With WC, we obtain for the (110) surface of Nb2Ru3Al (P4/mmm) (4.4 Å film) a work function of 4.34 eV.
Calculations on the (11-20) surface of Zr2NiAsP (P63/mmc) (7.6 Å film) with DFT (r2SCAN) yield a work function of 3.99 eV.
With optB88-vdW, we obtain for an AgInSn(11-20) slab (R3m, #160) (6.7 Å film) a work function of 4.23 eV.
Calculations on a Mg4AgCu(100) slab (I422, #97) (9.7 Å film) with DFT-PBEsol yield a work function of 3.52 eV.